PBEsol gives the (100) surface of Rh3In (Pmmn) (9.0 Å film) a density of states N(E) averaged over approximately EF ± 0.2 eV of 1.338 states/eV per atom.
HISS gives the (001) surface plane of WNiSi (Pnma, no. 62) (10.4 Å film) a density of states N(E) averaged over approximately EF ± 0.2 eV of 0.381 states/eV per atom.
PBEsol gives a (110) film of Y2NiZn (about 10 Å thick) a density of states N(E) averaged over approximately EF ± 0.2 eV of 0.776 states/eV per atom.
LDA gives the (001) surface of Ir2Ni (Pnma) (7.9 Å film) a density of states N(E) averaged over approximately EF ± 0.2 eV of 1.754 states/eV per atom.
HSE03 gives a (111) slab of CoPt3 (about 11 Å thick, with Zn for the outermost Co) a density of states N(E) averaged over approximately EF ± 0.2 eV of 0.586 states/eV per atom, a spin polarization around the Fermi energy of 2.76 % and a largest local spin magnetic moment μ_spin of 2.525 μB.
PBEsol predicts that a (001) slab of Mg3PtPd (about 9 Å thick ({110} on the underlying tetragonal axes), with Zn for the outermost Mg) has a density of states N(E) averaged over approximately EF ± 0.2 eV of 0.401 states/eV per atom.
r2SCAN+SOC gives φ-AgIn2 (I4/mcm, no. 140) a density of states N(E) averaged over approximately EF ± 0.2 eV of 0.389 states/eV per atom.
LDA gives the (11-20) surface plane of Ti4SnN2O (P-6m2, no. 187) (4.6 Å film) a density of states N(E) averaged over approximately EF ± 0.2 eV of 0.778 states/eV per atom.
HSE12s predicts that the (001) surface plane of SrPd4Si2 (P42/mnm, no. 136) (3.8 Å film) (remark: doubtful) has a density of states N(E) averaged over approximately EF ± 0.2 eV of 0.540 states/eV per atom.
HSE12s predicts that the (110) surface plane of L21 ScNi2Ga (6.3 Å film) has a density of states N(E) averaged over approximately EF ± 0.2 eV of 0.547 states/eV per atom.
LDA gives a (100) film of Pt2Ag5 (about 9 Å thick ({310} on the underlying cubic axes)) (remark: doubtful) a density of states N(E) averaged over approximately EF ± 0.2 eV of 0.320 states/eV per atom.
HSE06 gives the (001) surface plane of Sc4FeGa (C2/c, no. 15) (10.6 Å film) a density of states N(E) averaged over approximately EF ± 0.2 eV of 0.707 states/eV per atom.
r2SCAN gives MoAs2 (Cmc21, no. 36) a density of states N(E) averaged over approximately EF ± 0.2 eV of 0.170 states/eV per atom.
r2SCAN gives a (010) slab of FeCoSi (about 7 Å thick, with Hf for the outermost Co) (remark: doubtful) a density of states N(E) averaged over approximately EF ± 0.2 eV of 0.560 states/eV per atom, a spin polarization around the Fermi energy of -24.32 % and a largest local spin magnetic moment μ_spin of 2.774 μB.
LDA gives the (100) surface plane of ZrPd2Cu (I4/mmm, no. 139) (7.9 Å film) a density of states N(E) averaged over approximately EF ± 0.2 eV of 0.914 states/eV per atom.
r2SCAN predicts that a (110) film of W3GeSi5 (about 9 Å thick) has a density of states N(E) averaged over approximately EF ± 0.2 eV of 0.429 states/eV per atom.
PBEsol predicts that the (100) surface plane of NbW2Mo8 (C2/m, no. 12) (16.8 Å film) has a density of states N(E) averaged over approximately EF ± 0.2 eV of 0.718 states/eV per atom.
LDA gives the (100) surface plane of RuZn3 (I4/mmm, no. 139) (9.3 Å film) a density of states N(E) averaged over approximately EF ± 0.2 eV of 0.684 states/eV per atom.
PBEsol predicts that the (10-10) surface plane of Cd2HgO3 (R-3m, no. 166) (4.9 Å film) has a density of states N(E) averaged over approximately EF ± 0.2 eV of 0.347 states/eV per atom.
HSE06 gives the (10-10) surface plane of Mg2MnPd3 (P-3m1, no. 164) (11.4 Å film) (remark: not the ground state) a density of states N(E) averaged over approximately EF ± 0.2 eV of 0.296 states/eV per atom.
BEEF-vdW predicts that a sheet of Hf2TaSSe5 (Cm) (2 layers) has a density of states N(E) averaged over approximately EF ± 0.2 eV of 0.330 states/eV per atom.
HSE06 predicts that the (100) surface plane of BaSrBiF2 (I4mm, no. 107) (8.2 Å film) (remark: doubtful) has a density of states N(E) averaged over approximately EF ± 0.2 eV of 0.231 states/eV per atom.
r2SCAN+SOC gives the (101) surface plane of HfPd4Zn5 (P4/mmm, no. 123) (9.1 Å film) a density of states N(E) averaged over approximately EF ± 0.2 eV of 0.487 states/eV per atom.
GAM predicts that the (101) surface plane of NiAlNO (P4/nmm, no. 129) (15.6 Å film) has a density of states N(E) averaged over approximately EF ± 0.2 eV of 0.324 states/eV per atom.